DFT results

r²SCAN run on ordered Sn0.125Ge0.25Si0.625 (space group Pm) finished: energy of mixing from Sn3Si5 and Ge3Si5 in the Pm structure = 16.99 meV/atom